Simulation summary

Ti3Ni [Pm-3n], Mo substituting for Ti, 1 in 24
functional: DFT-PBEsol
density of states within about 0.4 eV of the Fermi energy: 1.245 states/eV per atom